Computed values

We ran PET-MAD, by classical dynamics on Ba11Sb10 (space group Immm) (element: Sb, temperature: 1000, vacancies: 2) (remark: an upper limit) and found that its log10 of the Sb tracer diffusion coefficient (or its upper bound) at 1000 K with 2% Sb vacancies, from MD with a universal interatomic potential is -7.84 cm²/s.